DFT results

Compound  Symmetry  System  Functional  Remark  Result
monoclinic Ga1 In1 O4 Zn1  P2/m  aluminum replacing zinc neighboring lithium replacing zinc, with its cations ordered, net spin 1 μB at charge +1 and 0 μB at charge 0  HISS  such values missed their lab check  effective vibrational energy ħΩ of the charge +1 state along the +1/0 configuration coordinate 26 meV; relaxation energy in charge state 0, from the equilibrium geometry of charge state +1 1.62 eV; S (q = 0, from the q = +1 geometry) 47; effective vibrational energy ħΩ of the charge 0 state along the +1/0 configuration coordinate 32 meV; FWHM at 0 K of the luminescence from electron capture by a centre of charge +1 0.49 eV
α-Al₂O₃  R3̄c  lithium replacing aluminum, net spin 1 μB at charge +1 and 0 μB at charge 0  HSE06  such values missed their lab check  effective vibrational energy ħΩ of the charge +1 state along the +1/0 configuration coordinate 56 meV; relaxation energy in charge state 0, from the equilibrium geometry of charge state +1 1.58 eV; S (q = 0, from the q = +1 geometry) 23; effective vibrational energy ħΩ of the charge 0 state along the +1/0 configuration coordinate 62 meV; FWHM at 0 K of the luminescence from electron capture by a centre of charge +1 0.82 eV
rhombohedral LaAlO₃  -  magnesium replacing aluminum, net spin 1 μB at charge 0 and 0 μB at charge -1  DD-r²SCAN  such values missed their lab check  effective vibrational energy ħΩ of the charge 0 state along the 0/-1 configuration coordinate 29 meV; relaxation energy in charge state -1, from the equilibrium geometry of charge state 0 1.39 eV; S (q = -1, from the q = 0 geometry) 34; effective vibrational energy ħΩ of the charge -1 state along the 0/-1 configuration coordinate 35 meV; FWHM at 0 K of the luminescence from electron capture by a centre of charge 0 0.64 eV
monoclinic ZrO₂  P2₁/c  strontium replacing zirconium, net spin 0 μB at charge 0 and 1 μB at charge -1, in a metastable form at charge -1  HSE06  one charge is never the lowest (negative U); one vibration describes it poorly; such values missed their lab check  effective vibrational energy ħΩ of the charge 0 state along the 0/-1 configuration coordinate 74 meV; S (q = -1, from the q = 0 geometry) 89; effective vibrational energy ħΩ of the charge -1 state along the 0/-1 configuration coordinate 40 meV
zincblende GaAs  F4̄3m  chlorine replacing arsenic, net spin 1 μB at charge +1 and 0 μB at charge 0  r²SCAN  one charge is never the lowest (negative U); one vibration describes it poorly; such values missed their lab check  effective vibrational energy ħΩ of the charge +1 state along the +1/0 configuration coordinate 11 meV; effective vibrational energy ħΩ of the charge 0 state along the +1/0 configuration coordinate 16 meV
Hf1 O4 Zr1  Pc  nitrogen replacing oxygen, on the O site with 1 Hf + 2 Zr neighbours at a mean 2.11 Å, net spin 0 μB at charge +3 and 1 μB at charge +2, in a metastable form at charge +2  r²SCAN  it has rearranged away from the named sites; one vibration describes it poorly; such values missed their lab check  effective vibrational energy ħΩ of the charge +3 state along the +3/+2 configuration coordinate 65 meV; S (q = +2, from the q = +3 geometry) 98; effective vibrational energy ħΩ of the charge +2 state along the +3/+2 configuration coordinate 33 meV
MgO  Fm-3m  Zn on Mg's site, net spin 1 μB at charge +1 and 0 μB at charge 0  r²SCAN  one charge would lose its carrier to a band; such values missed their lab check  effective vibrational energy ħΩ of the charge +1 state along the +1/0 configuration coordinate 40 meV; relaxation energy in charge state 0, from the equilibrium geometry of charge state +1 0.57 eV; S (q = 0, from the q = +1 geometry) 7.1; effective vibrational energy ħΩ of the charge 0 state along the +1/0 configuration coordinate 64 meV; FWHM at 0 K of the luminescence from electron capture by a centre of charge +1 0.54 eV
ZnTe  F-43m  vacancy of Zn, net spin 0 μB at charge 0 and 1 μB at charge -1  DD-r²SCAN  the spin is unsure; one vibration describes it poorly; such values missed their lab check  effective vibrational energy ħΩ of the charge 0 state along the 0/-1 configuration coordinate 15 meV; S (q = -1, from the q = 0 geometry) 96; effective vibrational energy ħΩ of the charge -1 state along the 0/-1 configuration coordinate 16 meV; FWHM at 0 K of the luminescence from electron capture by a centre of charge 0 0.24 eV